{"formula": "Pd₁₂Cu₆Se", "sg": "R3̄, rhombohedral", "xc": "DFT-r2SCAN", "distance between nearest palladium atoms [Å]": 2.64, "minimum palladium–copper bond distance d_min [Å]": 2.65, "minimum palladium–selenium bond distance d_min [Å]": 2.75}
{"formula": "MgGa₂Cl₈", "sg": "C2/c, monoclinic", "xc": "DFT-HSE06", "theoretical energy band gap [eV]": 5.59}
{"formula": "Y₃WAl₃Ge₂", "sg": "P6̄2m, hexagonal", "xc": "DFT-r2SCAN", "theoretical energy gap including spin-orbit interaction [eV]": 0.00}
{"formula": "Cr₃GaN", "sg": "P4̄m2, tetragonal", "xc": "DFT-r2SCAN", "enthalpy of formation [eV per atom]": -0.35}